DFT results

[PBE+D3(BJ)] monoclinic Ga8Se5S3 (Cm, #8), sheet, 1L: heat of formation = -0.57 eV atom⁻¹
[MS2] CrReO4 (P-43m): magnetization M = 0.82 Bohr magnetons per atom
[PBE+D3(BJ)] rhombohedral GeCr2SiTe6 (R3, #146), sheet, number of layers: 2: IP = 4.88 eV
[PBEsol] monoclinic AlIn2Sc3N6 (100) (C2/m, #12), 9.5 Å thick: calculated band gap Eg = 0.46 eV
[LDA] monoclinic BiSbN2F2 (C2/c, #15): volume per atom = 14.4 Å³/atom
[rev-vdW-DF2] orthorhombic Nb2TaC3 (010) (Immm, #71), 4.4 Å thick: DOS within ~0.2 eV of EF = 0.401 states/eV per atom
[PBE] rhombohedral Ba2PCl (11-20) (R-3m, #166), 6.9 Å thick (remark: doubtful: it includes the strain energy of another functional's geometry): specific surface energy = 0.62 J/m^2
[MS2] scheelite-type MoCaO4 (001) (I41/a, #88), 11.6 Å thick: CBM depth below vacuum = 4.18 eV
[PBE] tetragonal Ca2Cs2BrCl5 (I4/mmm, #139) (remark: doubtful: the cell and its end members may not have kept one structure): CsCaBr3–CsCaCl3 mixing energy (Pm-3m endmembers as reference) = 2.128 meV per atom
[PBEsol] HfTi3N4 (Pm-3m): DOS within ~0.4 eV of EF = 0.400 states/eV per atom
[PET-OMat-S (machine-learned potential)] monoclinic Pt3S2Se4 (C2/m, #12), neutral antisite Pt on the S sublattice, supercell size: 27 atoms, reference: pure elements (remark: doubtful: it includes the strain energy of another functional's geometry): energy of formation = 1.05 eV
[LDA] trigonal GaAl2P2As (11-20) (P3m1, #156), 3.9 Å thick: calculated lowest direct bandgap = 2.055 eV